Calculated properties

Task: estimate the RPBE result for O diffusion along the (21-31) twin boundary in hcp Ru (remark: the same calculation in r2SCAN missed its lab check).
Answer: migration barrier of the interstitial O (along [-12-1-3]) 0.56 eV and migration barrier of the interstitial O (in the plane, perpendicular to [-12-1-3]) 1.59 eV

Task: estimate the DFT (r2SCAN) result for O diffusion along the Σ9 (221)[1-10] symmetric tilt grain boundary in bcc W (remark: this method missed its lab check).
Answer: migration barrier of the interstitial O (along [1-10]) 1.55 eV and migration barrier of the interstitial O (along [11-4]) 1.55 eV